DFT results

According to one-shot HSE06 on r2SCAN+rVV10 orbitals and geometries, an isolated slab with 5 metal-atom layers built from bulk P42/nmc Hf0.5Zr0.5O2 in the (101) orientation (layered order with alternate Hf and Zr planes, 3.6 × 3.6 × 5.2 Å reference cell for indices, +1.5% biaxial lattice strain, no surface passivation) (remark: not checked against measurements; it may have no barrier to the lower form; only metastable; the k-mesh can miss a band edge) has an ionization potential E_vac − E_VBM at the positively polarized surface of 7.77 eV, an ionization potential of the negatively polarized surface of 7.84 eV, an Eea (positively polarised face) of 2.21 eV, a depth of the conduction band minimum below the vacuum level of the negative polar face of 2.28 eV and a theoretical bandgap (counting any surface states) of 5.57 eV.